| formula | symmetry | case | functional | remark | substitution energy E_sub [eV] |
|---|---|---|---|---|---|
| Ba2CaReO6 | Fm-3m | Rb substituting for Ba, 1 in 8 | HSE06 | doubtful: it includes the strain energy of another functional's geometry | 1.8 |
| Pt2CuAl | P4/mmm | Sc substituting for Pt, 1 in 16 | r2SCAN | - | 0.4 |
| SnGeSi4 | P3m1 | P substituting for Ge (next to 1 Ge and 3 Si), 1 in 6 | PBEsol | - | 0.5 |
| Ru2B3 | P6_3/mmc, no. 194 | Ni-for-Ru substitution (Ni_Ru), 1 of 16 replaced | r2SCAN | - | 1.5 |